Simulation summary

According to r²SCAN on HSE06 geometries, the Y_Al–V_N center in w-aluminum nitride (charge -1, spin 1, about Cs symmetry, nucleus: N with 4 Al at 1.88 to 1.91 Å, 4.2 Å from the atom with the most spin, mean of 2 alike) (remark: the ground state is unsure) has an e²Qq/h (¹⁴N) of 0.12 MHz and a net spin within the atom's Voronoi cell of 0.033 electrons.